orthorhombic ordered Sn0.125Ge0.625Si0.25 (Cmm2) by GFN1-xTB (tight binding) → volume 24.6 Å³/atom
Ta4SiC2As (P-6m2) by vdW-DF2 → energy of formation -0.40 eV/atom